r2SCAN+rVV10 run on a-ZnSnO3, one Ne atom, at one cell's lowest site, centred 2.29 Å from the nearest atom of the undisturbed glass, closest contact Ne to O 2.41 Å (remark: not checked against measurements; a learned potential made the glass) finished: solution energy (relative to the free gas, negative if bound) = 0.45 eV, change in zero-point energy on dissolution = 0.04 eV
PBEsol on r2SCAN geometries run on ZrN (space group Fm-3m, No. 225), Fe_Zr center (remark: not checked against measurements) finished: solution energy of Fe relative to bulk Fe and bulk Zr = 4.14 eV
PBEsol on r2SCAN geometries run on AlOs (space group Pm-3m, No. 221), Sc_Al center, rich limits set by the pure elements or spontaneous vacancies, ignoring other compounds (remark: not checked against measurements) finished: heat of solution of bulk scandium at the Os-rich limit = -0.56 eV, heat of solution of bulk scandium at the Al-rich limit = 0.15 eV
optB86b-vdW on r2SCAN geometries run on Mo2C (space group Pbcn, No. 60), La_Mo center, rich limits set by the pure elements or spontaneous vacancies, ignoring other compounds (remark: not checked against measurements) finished: heat of solution of bulk lanthanum at the Mo-rich limit = 3.08 eV, heat of solution of bulk lanthanum at the C-rich limit = 2.80 eV
r2SCAN+rVV10 run on a-Zr2Al2O7, one Ar atom, at one cell's lowest site, centred 1.25 Å from the nearest atom of the undisturbed glass, closest contact Ar to Al 2.37 Å (remark: not checked against measurements; a learned potential made the glass; bonds of the glass change) finished: solution energy (relative to the free gas, negative if bound) = 2.84 eV, change in zero-point energy on dissolution = 0.04 eV
PBEsol on r2SCAN geometries run on TiSi2 (space group Cmcm), Pt on Ti's site (remark: not checked against measurements) finished: solution energy of Pt relative to bulk Pt and bulk Ti = 2.74 eV
HSE06 on r2SCAN geometries run on an extra Ca atom in hydrogenated amorphous silicon, with 10% H, charge 0, mean over cells' lowest sites (remark: not checked against measurements; a learned potential made the glass; the glass settled further in some cells) finished: formation energy with μ_Ca set to the energy of an isolated Ca atom = -3.22 eV
PBEsol on r2SCAN geometries run on AlSc (space group Pm-3m, No. 221), In_Al center, rich limits set by the pure elements or spontaneous vacancies, ignoring other compounds (remark: not checked against measurements) finished: heat of solution of bulk indium at the Sc-rich limit = -0.81 eV, heat of solution of bulk indium at the Al-rich limit = 0.12 eV
rev-vdW-DF2 on r2SCAN+rVV10 geometries run on a-GeSe, one H2 molecule, at one cell's lowest site, centred 3.42 Å from the nearest atom of the undisturbed glass, closest contact H to Se 3.21 Å (remark: not checked against measurements; a learned potential made the glass) finished: solution energy (relative to the free gas, negative if bound) = -0.13 eV
RPBE on r2SCAN geometries run on ZrC (space group Fm-3m, No. 225), Ta_Zr center (remark: not checked against measurements) finished: solution energy of Ta relative to bulk Ta and bulk Zr = 0.17 eV
r2SCAN on r2SCAN+rVV10 geometries run on a-Ta3N5, one Ar atom, at one cell's lowest site, centred 0.3 Å from the nearest atom of the undisturbed glass, closest contact Ar to Ta 2.81 Å (remark: not checked against measurements; a learned potential made the glass; bonds of the glass change) finished: solution energy (relative to the free gas, negative if bound) = 2.18 eV
RPBE on r2SCAN geometries run on TaN (space group P-6m2, No. 187), Ir_i center (remark: not checked against measurements; it pushes an atom of N off its site) finished: E_sol(Ir) vs. bulk Ir = 11.56 eV
r2SCAN+rVV10 run on a-Al2O3, one triplet O2 molecule, at one cell's lowest site, centred 2.23 Å from the nearest atom of the undisturbed glass, closest contact O to O 2.41 Å (remark: not checked against measurements; a learned potential made the glass; the search can miss sites where the gas takes an electron or reacts) finished: solution energy (relative to the free gas, negative if bound) = 0.51 eV, change in zero-point energy on dissolution = 0.05 eV
PBEsol on r2SCAN geometries run on TaC (space group Fm-3m), Ga on C's site, rich limits set by the pure elements or spontaneous vacancies, ignoring other compounds (remark: not checked against measurements) finished: heat of solution of bulk gallium at the Ta-rich limit = 3.91 eV, heat of solution of bulk gallium at the C-rich limit = 4.34 eV
optB86b-vdW on r2SCAN geometries run on HfC (space group Fm-3m, No. 225), Cd_Hf center (remark: not checked against measurements) finished: solution energy of Cd relative to bulk Cd and bulk Hf = 7.20 eV
optB86b-vdW on r2SCAN geometries run on AlV2C (space group P63/mmc, No. 194), Pt_Al center (remark: not checked against measurements) finished: solution energy of Pt relative to bulk Pt and bulk Al = -0.39 eV